DFT results

otherwise H-passivated (110) surface of Si, band of the symmetric As-H stretch of AsH2 bonded to Si (mixed with the Si-H stretch of SiH bonded to three Si; one mode per cell) at the reacting site after the step AsH3(g) → AsH2* + H* (at two bonded surface atoms (bare Si and bare Si)), 1.3 nm² cell | PBEsol (remark: the product may have lower forms) | ν̃_harm: 2091 1/cm
α-cristobalite SiO2(101) with 4.9 single silanols per nm², band of the Si-O stretch of O bonded to Hf and Si (one mode per cell) at the reacting site after the step O-H* + Hf(OMe)4 → O-Hf(OMe)3* + MeOH, 1.6 nm² cell | rev-vdW-DF2 (remark: such values missed their lab check in r2SCAN+rVV10; the product may have lower forms) | ν̃_harm: 1011 1/cm
β-Si$_{3}$N$_{4}$(0001) covered with NH$_{2}$ (6.0 nm⁻²) and NH (6.0 nm⁻²), band of the umbrella of CH3 bonded to Si (2 modes per cell) at the reacting site after the step N-H* + SiMe3Cl → N-SiMe2Cl* + CH4, 1.5 nm² cell | rev-vdW-DF2 (remark: such values missed their lab check in r2SCAN+rVV10; the product may have lower forms) | intensity-weighted centroid of the harmonic frequencies: 1235 1/cm